Calculated properties

formula & symmetry & case & functional & remark & result \\
\hline
SnTiS4 & P-3m1 & In substituting for Ti, 1 in 4 & r2SCAN+rVV10 & doubtful & net spin moment of the cell 0.001 μB; largest spin moment on one atom 0.000 μB \\
Ba3Hf2SnO9 & P-3m1, No. 164 & N atom occupying an O lattice site (NO) (next to 2 Hf), 1 in every 18 substituted & PBE & - & net spin moment of the cell 1 μB; largest spin moment on one atom 0.499 μB \\
GeSi5 & P3m1, No. 156 & neutral Ge vacancy (VGe), 24-site supercell & PBE & doubtful & net spin moment of the cell 0.223 μB; largest spin moment on one atom 0.045 μB \\
Al2CS & P3m1, No. 156 & Sn atom occupying an Al lattice site (SnAl) (4-fold site), 1 in every 18 substituted & PBE+D3 & doubtful & net spin moment of the cell 0.987 μB \\
MnMoO4 & P2/c, No. 13 & Nb atom occupying a Mo lattice site (NbMo), 1 in every 4 substituted & LDA & not the ground state; doubtful: the moment doesn't fit the electron count, so bands are partly filled on this k-mesh & net spin moment of the cell 10.3 μB; largest spin moment on one atom 2.135 μB \\
Cs2NaAlCl6 & Fm-3m, No. 225 & neutral Cl vacancy (VCl), 30-site supercell & PBEsol & - & net spin moment of the cell 1.001 μB; largest spin moment on one atom 0.158 μB \\
Na3BiO4 & P2/c & Ag substituting for Na (site 3 of 3), 1 in 12 & PBEsol & - & net spin moment of the cell 0.048 μB; largest spin moment on one atom 0.027 μB \\
ordered Hf0.75Ti0.25O2 & I-42m, No. 121 & neutral interstitial H (H(i)), 24-site supercell & PBE & - & net spin moment of the cell 1 μB; largest spin moment on one atom 0.473 μB \\
In3GaAlAs5 & Cm, No. 8 & neutral As vacancy (VAs) (next to 1 Al and 3 In), 30-site supercell & LAK & doubtful & net spin moment of the cell 0.111 μB; largest spin moment on one atom 0.023 μB \\
InAlO3 & P63/mmc & neutral Al vacancy, 30-atom cell & PBE & - & net spin moment of the cell 2.998 μB; largest spin moment on one atom 0.477 μB \\
Cd3SSeTe & P3m1, No. 156 & Ga atom occupying a Cd lattice site (GaCd) (site 6 of 6), 1 in every 18 substituted & PBEsol & doubtful: the moment doesn't fit the electron count, so bands are partly filled on this k-mesh & net spin moment of the cell 0.556 μB; largest spin moment on one atom 0.090 μB \\
NbCoSn & I-4m2 & Fe substituting for Co, under -1.5% of biaxial strain in the (001) plane, 1 in 8 & WC & doubtful & net spin moment of the cell 0.997 μB \\
Si2N2O & Cmc21 & S substituting for N, 1 in 12 & PBE & - & net spin moment of the cell 1 μB; largest spin moment on one atom 0.110 μB \\
BaSrTi2O6 & R3m, No. 160 & neutral Ti vacancy (VTi) (site 1 of 2), 30-site supercell & optB88-vdW & - & net spin moment of the cell 3.975 μB; largest spin moment on one atom 0.739 μB \\
Cu4NH & P-42m & neutral H vacancy, under +1.2% of biaxial strain in the (001) plane, 24-atom cell & PBEsol & doubtful & net spin moment of the cell 0.137 μB; largest spin moment on one atom 0.010 μB \\
Ga4SeS3 & Pm & neutral Ga interstitial, 32-atom cell & PBE+D4 & - & net spin moment of the cell 0.964 μB; largest spin moment on one atom 0.300 μB \\
SnGe2SeTe2 & P3m1, No. 156 & neutral Te on the Ge site (TeGe) (next to 6 Te), 24-site supercell & r2SCAN & doubtful: the moment doesn't fit the electron count, so bands are partly filled on this k-mesh & net spin moment of the cell 1.667 μB; largest spin moment on one atom 0.429 μB \\
ordered Cd0.5Zn0.5O & P3m1, No. 156 & Fe atom occupying a Zn lattice site (FeZn) (site 2 of 3), 1 in every 9 substituted & PW91 & doubtful: the moment doesn't fit the electron count, so bands are partly filled on this k-mesh & net spin moment of the cell 4.874 μB; largest spin moment on one atom 3.884 μB \\
PbB2GeO6 & R-3 & Zn substituting for B, 1 in 8 & PBEsol & - & net spin moment of the cell 1 μB; largest spin moment on one atom 0.095 μB \\
RbKTiCl6 & F-43m, No. 216 & Sb atom occupying a Ti lattice site (SbTi), 1 in every 4 substituted & WC & - & net spin moment of the cell 1 μB; largest spin moment on one atom 0.197 μB \\
ordered Ge1.5Si1.5N4 & R3, No. 146 & neutral Si vacancy (VSi), 28-site supercell & PBEsol & - & net spin moment of the cell 4 μB; largest spin moment on one atom 0.485 μB \\
ReAg2Cl6 & R-3 & neutral Ag-on-Re antisite, 36-atom cell & rVV10 & not the ground state & net spin moment of the cell 6 μB; largest spin moment on one atom 1.290 μB \\
NaLiNb2O6 & R3, No. 146 & neutral Li on the Nb site (LiNb) (site 2 of 2), 40-site supercell & PBE & - & net spin moment of the cell 4 μB; largest spin moment on one atom 0.667 μB \\
Si6C5Ge & R3, No. 146 & neutral Si vacancy (VSi) (site 1 of 4), 24-site supercell & PBEsol & doubtful: the moment doesn't fit the electron count, so bands are partly filled on this k-mesh & net spin moment of the cell 1.172 μB; largest spin moment on one atom 0.135 μB \\